α-cristobalite SiO₂(101) terminated by 4.9 non-geminal single silanol groups per nm², reaction O-Fe(iPr-amd)* + NH3 → O-Fe(NH2)* + HiPr-amd (co-reactant's ligand exchange; following O-H* + Fe(iPr-amd)2 → O-Fe(iPr-amd)* + HiPr-amd; the grafted Fe is bonded to one O and one OH of the surface; iPr-amd = N,N'-diisopropylacetamidinato), cell cross-section 1.63 nm² parallel to the surface; r2SCAN+rVV10 (remark: this method missed its lab check on barriers); E_a from the adsorbed state 0.83 eV; saddle-point energy relative to the separated reactants -0.11 eV; reverse barrier from the adsorbed products 0.22 eV; maximum uphill energy along the full pathway through desorption, from any state to any later one 2.01 eV
a-Ga-Zn-O (cation ratio Ga:Zn = 1:1), Ga atom (with a share of the trapped electrons; neighbours O at 1.90, 1.90 and 1.92 Å; nearest metal Zn at 2.34 Å; 1.37 Å from the defect) at an O vacancy (charge 0; the missing O was bonded to 2 Ga and 1 Zn; nearest metals Ga at 1.4 Å, Zn at 1.9 Å, Ga at 2.0 Å, Ga at 3.3 Å and Ga at 3.4 Å); HSE06 ΔSCF on r2SCAN geometries (remark: not checked against measurements; a learned potential made the glass); Ga 2p core-level shift (CLS) from the mean Ga binding energy in the pristine film -1.07 eV
amorphous multicomponent oxide with In, Ga and Zn cations in a mole ratio of 2:3:1, In atom (bonded to 5 O; to 6 O without the defect; 2.62 Å from the defect) at an O vacancy (charge 0; the missing O was bonded to 1 In and 2 Ga; nearest metals Ga at 1.7 Å, Ga at 1.8 Å, In at 2.6 Å, In at 3.2 Å and Zn at 3.5 Å); HSE06 on r2SCAN geometries (remark: such values missed their lab check, which had only other elements; a learned potential made the glass); ¹¹⁵In nuclear quadrupole coupling constant (C_Q) 360 MHz
HI adsorbed on Cl-precovered Ir(111) with 7.8 Cl atoms per nm², 1.03 nm² of surface per periodic cell; RPBE//rev-vdW-DF2 (remark: the same calculation in rev-vdW-DF2 missed its lab check on clean surfaces; the layer rearranges into a higher form than its reference, and a lower one may exist; the search may have missed a lower arrangement of the layer); adsorption energy E_ads (negative = bound) 0.60 eV
MoP (space group P-6m2), Ag migration by the vacancy mechanism, on Mo's site, paired with a vacancy of Mo; PBEsol on r2SCAN geometries (remark: the same calculation in r2SCAN missed its lab check; a structure wasn't relaxed in its final electronic state); activation energy of diffusion at a fixed vacancy concentration 3.85 eV
a-Ga-Zn-O (cation ratio Ga:Zn = 2:1), 11 non-hydroxyl O atoms (those within 4 Å of the defect) at interstitial H (charge -1; as a hydroxyl; nearest metals Ga at 2.4 Å, Zn at 2.6 Å, Zn at 2.7 Å, Zn at 3.1 Å and Ga at 3.2 Å); r2SCAN (remark: not checked against measurements; a learned potential made the glass; metals trap two of the electrons; without the cell's charged background, about 0.2 eV higher per unit of positive charge); mean initial-state chemical shift in O 1s binding energy with respect to the same sites in the defect-free host -0.02 eV
hydroxylated m-HfO₂(-111) (2.3 terminal OH and 2.3 μ-OH per nm²), band of the wag of CH2 bonded to C and Ga (mixed with the rock of CH3 bonded to C; 2 modes per cell) at the reacting site after the step O-H* + GaEt3 → O-GaEt2* + C2H6, cell covering 1.3 square nanometres; r2SCAN+rVV10 (remark: such values missed their lab check in r2SCAN+rVV10; the product may have lower forms); harmonic freq. (intensity-weighted avg.) 1217 cm-1; harmonic frequency with H replaced by D 1008 cm-1
a-In-Zn-O (cation ratio In:Zn = 2:1), O atom (bonded to 1 In and 3 Zn; 3.47 Å from the defect) at interstitial H (charge -1; as a hydroxyl; nearest metals Zn at 2.5 Å, In at 2.5 Å, Zn at 2.5 Å, In at 2.9 Å and Zn at 3.1 Å); r2SCAN (remark: not checked against measurements; a learned potential made the glass; it may ionize in a larger cell; metals trap two of the electrons, and in HSE06 such forms are almost never as stable as charge +1; without the cell's charged background, about 0.2 eV higher per unit of positive charge; with the core hole its sign may differ); initial-state O 1s core-level binding energy shift relative to the O average in the defect-free film 0.13 eV; initial-state O 1s core-level binding energy shift relative to the same atom in the defect-free structure 0.22 eV
short-circuited TiN(111)/ZrO₂(001)/TiN(111) capacitor with a polar Pca2_1 film and Ti-terminated electrodes, 8 cation planes thick, rock-salt TiN strained to fit the film, abrupt single-domain model, polarization counted from cubic fluorite, with 1/2 H added for each outermost cation at its top interface, polarized toward the top interface, at the interface that the polarization points away from; r2SCAN+rVV10 (remark: not checked against measurements); interface distance d from the film's terminal cations to the electrode's first atomic layer 2.79 Å; buckling of the first electrode layer 0.18 Å; Q_Bader/A of the electrode's nearer half 5.95 e/nm²; ⟨q_Bader⟩ of the film's outermost O atoms -1.41 e; largest outward offset of the film's O from its terminal cation layer 1.66 Å
AlN (wurtzite), Mg content 16.7% and Hf content 16.7% of cation sites, (0001) film, biaxial strain ε = 0%, one quasi-random cation arrangement in an Al₃₂Mg₈Hf₈N₄₈ cell; r2SCAN+rVV10; mean Bader net atomic charge on magnesium 1.70 e
cleavage of Si₃H₈* into SiH₃SiHSiH₃* + H* on a NiSi₂(111) slab terminated by Si and pre-covered by 1.7 PF₃ per nm², 1.15 nm² of surface per periodic cell; harmonic transition-state theory on r2SCAN+rVV10//rev-vdW-DF2 (remark: the same calculation in rev-vdW-DF2 missed its lab check on clean surfaces' barriers; an adsorbed state may be short-lived); log10 of the site-normalized backward rate constant in s⁻¹ at unit coverages, 300 °C -1.3
substitutional Ti on the Si sublattice at the Σ5 (310)[001] symmetric tilt boundary in fluorite CoSi₂, 1.12 solute atoms/nm²; RPBE (remark: not checked against measurements; a lower structure may exist); ΔE_seg, most stable site, referenced to the like site in bulk CoSi₂ (negative for binding) -1.10 eV
reaction H2* → 2 H* on Ru(10-15) precovered with 1.8 chd per nm², 1.69 nm² cell, chd: 1,3-cyclohexadiene; rev-vdW-DF2; transition-state H–H bond length for the bond being broken 1.07 Å; magnitude of the imaginary vibrational wavenumber at the saddle point, slab kept rigid 588 cm-1; q_ads(TS), net Bader charge -0.17 e
formation of cyclo[C(CH₂)CHCHCHCH]* and O* from cyclo[C(CH₂O)CHCHCHCH]* on the Pt(111) facet; r2SCAN+rVV10//rev-vdW-DF2 (remark: the same calculation in rev-vdW-DF2 missed its lab check); reaction barrier measured from the adsorbed reactant 0.99 eV
MoSi₂ (space group I4/mmm), atomic site-swapping disorder, Bragg–Williams order parameter 0.90, with 1 for perfect order and 0 for complete disorder, initialized ferromagnetically; r2SCAN on PBEsol geometries (remark: this functional tends to overestimate metals' moments; relaxed without spin); density of states at the Fermi level 0.21 states/(eV atom); energy per atom relative to the perfect crystal 0.167 eV atom⁻¹
initially bare tetragonal SrTiO3(001), SrO-ended, after adsorbing 7.4 HCl per nm², 1.21 nm² cell; r2SCAN+rVV10 (remark: a rebuilt layer, which a real surface needn't reach; from a provisional projection); initial mean ICOHP of intact Sr–O backbonds, surface Sr later bonded to 2 added Cl -0.62 eV; final-state average ICOHP of the unbroken back bonds to O of surface Sr atoms having 2 added Cl neighbors -0.63 eV
wurtzite GaN, substitutional gold on the gallium site (Au_Ga), charge -1, spin 1/2, about C3v symmetry, nucleus: N with 3 Ga at 1.92 Å and 1 Au at 2.15 Å, 2.15 Å from the atom with the most spin; HSE06; a_iso(¹⁴N) 33.2 MHz; ¹⁴N dipolar HFCC A_dip (A∥ = A_iso + 2A_dip) 15.9 MHz; ¹⁴N nuclear quadrupole coupling constant 2.12 MHz; asymmetry parameter η 0.00; N↑ − N↓ in the atom's Voronoi cell 0.316 electrons; site-projected net spin of s character (PAW sphere) 0.015 electrons
cubic SrTiO₃ (Pm-3m) with a 12.5% Sb fraction on the Ti sublattice (2.1×10²¹ cm⁻³), periodically doped with neutral impurities, r2SCAN cell parameters from before doping, excluding SOC; TASK on r2SCAN geometries (remark: not checked against measurements; forms that distort the whole host were lower); number of delocalised electrons contributed per dopant 1
bare W(110) slab, surface W atom (bonded to 10 W, and to Cl of the adsorbate; level with the adsorbate-free surface's top heavy atom; one of 6 alike) beside reacted SOCl2 (split into S (on W), O (on W) and 2 × Cl (on W)), at a coverage of 0.88/nm²; RPBE ΔSCF on r2SCAN+rVV10 geometries (remark: its lab check passed, but had no case like this; other products may be lower); BE(W 4f7/2) relative to the Fermi edge with single-line experimental calibration 31.22 eV; W 4f7/2 relative binding energy (substrate line set to zero) -0.17 eV
3C-GaP, substitutional vanadium on the gallium site, global-minimum configuration found for each charge state; HSE06 (remark: not checked against measurements); diagonal component of the isotropic elastic dipole tensor, P_11 = P_22 = P_33 (charge state 0, positive for lattice expansion) 1.2 eV
θ-Al2O3 (space group C2/m), Mg on Al's site, charge 0, spin 1/2, on the Al site with 6 O at a mean 1.93 Å, about C1 symmetry, nucleus: O with 2 Al at 1.83 to 1.96 Å and 1 Mg at 2.12 Å, with the most spin; DD-PBE0 on HSE06 geometries (remark: HSE06, which gave the structure, may spread the hole too far); a_iso(¹⁷O) -58.2 MHz; anisotropic ¹⁷O hyperfine coupling constant b (A∥ = a + 2b) -129 MHz; oxygen-17 quadrupole coupling constant (QCC) -15.0 MHz; N↑ − N↓ in the atom's Voronoi cell 0.863 electrons
BeTe (space group F-43m), sheared along [11-2] on (111), cell otherwise free to relax; r2SCAN; shear stress (true) at 21% applied shear strain 5.13 GPa; shear stress (true) at 24.5% applied shear strain 5.58 GPa; shear stress (true) at 28% applied shear strain 5.96 GPa; shear stress (true) at 31.5% applied shear strain 6.28 GPa; shear stress (true) at 35% applied shear strain 6.57 GPa; shear stress (true) at 38.5% applied shear strain 6.82 GPa
free-standing ZrO₂ slab (parent phase: polar orthorhombic Pca21, orientation: (010), cation layers: 6), polar along c, bare 2×1 cell, Ge-doped (1 Ge for Zr per 54 Å² cell), dopants in the innermost layers; PBEsol on r2SCAN+rVV10 geometries (remark: not checked against measurements); E_sol (from rutile GeO₂, releasing m-ZrO₂) 0.248 eV per Ge; absolute difference in vacuum-level step between the doped and undoped films 0.18 eV
protonolysis reaction MoCl₂F₂(g) + HF(g) → MoClF₃(g) + HCl(g); transition-state theory with Eckart tunneling on CCSD(T)//ωB97X-D3(BJ) (remark: the same calculation in ωB97M-V missed its lab check on rates; its basis overbinds saddles with such heavy atoms, so the barrier is probably too low); log10 k at 100 °C (high-pressure limit, k in cm³ molecule⁻¹ s⁻¹) -19.7; log10 k at 200 °C (high-pressure limit, k in cm³ molecule⁻¹ s⁻¹) -18.3; log10 k at 300 °C (high-pressure limit, k in cm³ molecule⁻¹ s⁻¹) -17.3; log10 k at 400 °C (high-pressure limit, k in cm³ molecule⁻¹ s⁻¹) -16.7
the transition state of the gas-phase protolysis TaH2Br3 + H2 → TaH3Br2 + HBr, singlet path; ωB97X-D3(BJ); length of the forming H–Br bond 1.45 Å; Mayer bond order of the forming H-Br bond 0.86
Si(CH₂NH₂)(OH)₂-OSiH₃ + HF + H₃O⁺ Si-O bond-cleavage step in water, on a cluster model of a low-κ film or silane monolayer, extra explicit H2O: 3, etchant: 1 mol/L, preassociated, mechanism: associative; PBE0-D3(BJ)/SMD//B3LYP-D4 (remark: this method missed its lab check; in ωB97M-V/SMD it lies below a neighboring minimum, so is no barrier from that side); Gibbs free energy of the second transition state (H transfer) relative to the separated reactants at 25 °C -39.1 kJ mol⁻¹
thermal ALD of Ti₅Si₃ on Si/Ti-terminated Ti₅Si₃(0001) using Ti(CH₃)Cl₃ and then SiH₃Cl, doses: 10 Pa for 2 s then 100 Pa for 10 s, with 5 s purges; a mean-field microkinetic model on r2SCAN+rVV10//rev-vdW-DF2 (worse than guessing on published processes) (remark: this model missed its lab check; growth from the precursor alone may be false; the model has no sink for the precursor's carbon, so any that stays limits growth; saturation is unsure, as dense layers rebuild the surface; no growth of Ti5Si3, with solid TiC favoured; that may be false, as this functional puts deposition too far uphill); net areal density of Si atoms added per cycle at 100 °C 0.00 atoms/nm²; net areal density of Ti atoms added per cycle at 100 °C 0.00 atoms/nm²
gas-phase ligand-exchange reaction SiBr₄ + SiH(CH₃)₃ → SiHBr₃ + SiBr(CH₃)₃; ωB97X-D3(BJ); length of the reacting Si–Br bond in the first reactant 2.18 Å; Mayer bond order of the reacting Si-Br bond in the first reactant 1.26; atomic charge of Si in the first reactant from Hirshfeld population analysis 0.25 e; length of the silicon–hydrogen bond that reacts in the second reactant 1.49 Å; MBO(Si–H) for the reacting bond in the second reactant 0.94; Hirshfeld partial charge on the Si atom of the second reactant 0.36 e
WN (space group Pm-3m), carbon at an interstitial site (Cᵢ), minimum-energy position, 6 W around C, diamond as the C source; r2SCAN+rVV10 on rescaled r2SCAN geometries (remark: not checked against measurements); energy of solution ΔE_sol (ZPE not included) 0.15 eV
SiH₂I₂* → SiH₂I* + I* on the Ni-terminated (100) surface of δ-Ni₂Si (b < a < c setting) with 5.7 CO/nm² preadsorbed, 1.05 nm² of surface per periodic cell; harmonic transition-state theory on RPBE//rev-vdW-DF2 (remark: the layer rearranges into a higher form than its reference, and a lower one may exist; it may split as it lands); log10 k_fwd (s⁻¹) at 200 °C 6.1; log10 k_fwd (s⁻¹) at 300 °C 7.3; log10 k_fwd (s⁻¹) at 400 °C 8.1
amorphous multicomponent oxide with In, Ga and Zn cations in a mole ratio of 5:1:3, O atom (bonded to 2 In and 2 Zn; 3.30 Å from the defect) at interstitial H (charge -1; as H on metal; nearest metals Zn at 1.7 Å, In at 1.9 Å, Zn at 2.6 Å, In at 3.2 Å and In at 3.3 Å); r2SCAN (remark: such values missed their lab check; a learned potential made the glass; usually not the lowest form at this charge; includes a lasting rearrangement of the glass); C_Q(¹⁷O) -1.44 MHz; electric field gradient asymmetry parameter 0.47
the reaction MoOF4* → MoF4* + O* on Mo(110) precovered with 10.7 CO per nm², 1.12 nm² cell; harmonic transition-state theory on rev-vdW-DF2 (remark: this method missed its lab check on clean surfaces' barriers; the barrier may be far too high, as the path may not begin at the reactant's lowest pose; the saddle has no imaginary mode on a rigid slab; any barrier to entering the layer is left out; may be too fast, as any rise to the separated fragments isn't counted); log10 γ (reaction probability per gas-phase collision with the surface, no blocking by the layer, 300 °C) -3.2